| Crystal | System | Functional | ¹⁷O principal hyperfine coupling constant (smallest in magnitude) [MHz] | Principal component of A(¹⁷O) with the second-largest magnitude [MHz] | Principal component of A(¹⁷O) with the largest absolute value [MHz] | A$_{iso}$^core(¹⁷O) [MHz] |
|---|---|---|---|---|---|---|
| theta-aluminum oxide | Ga$_\text{Al}$-Mg$_\text{Al}$ associate, charge +1, spin 1, on the Al site with 4 O at a mean 1.77 Å and the Al site with 6 O at a mean 1.93 Å, about C1 symmetry, nucleus: O with 3 Al at 1.77 to 1.87 Å, 5.03 Å from the atom with the most spin | HSE06 | 0.00 | 0.02 | -16.1 | 4.32 |